DFT results

* CoAgInSb in Pmn21: PBEsol magnetic moment per atom 0.1 μB/atom
* B3Al2Sb5 in C2, No. 5: PBE hole effective mass (harmonic mean over directions) 0.177 m_e